Simulation summary

## HgZnS2 (space group I-42d)
r²SCAN+rVV10 results
elastic shear modulus: 23 GPa
Young's modulus (Y): 62 GPa

## CrSi₂N₄ (space group Fd3̄m, cubic)
DFT (r2SCAN) results
elastic shear modulus: 167.6 GPa
Young's modulus (Y): 421 GPa